Simulation summary

Calculations on the (100) facet of sodium cobalt oxide (Na3CoO2) in P4_2/mnm (4.6 Å film) with r2SCAN yield an electron affinity of 1.30 eV. Calculations on the (010) facet of Zn4HgS3Te2 in Cm (6.1 Å film) with HISS yield an electron affinity of 3.43 eV. Calculations on the (100) surface of alpha-TeO2 in P41212 (12.1 Å film) with LDA yield an electron affinity of 3.07 eV. Calculations on a 2D slab of PtSn2S5Se with EV93 (remark: doubtful) yield an electron affinity of 4.21 eV. With HSE06, we obtain for the (001) surface of TlAt in Fm-3m (3.5 Å film) an electron affinity of 2.62 eV. With sX-LDA, we obtain for the (010) facet of FrSeO2F in P2_1/m (13.2 Å film) an electron affinity of 2.75 eV. With HSE06@PBE, we obtain for the (100) facet of gallium aluminum arsenide (Ga4AlAs5) in Imm2 (8.1 Å film) an electron affinity of 3.73 eV. With MS1, we obtain for the (010) facet of cesium indium bromide (CsInBr3) in P-1 (7.5 Å film) an electron affinity of 2.63 eV.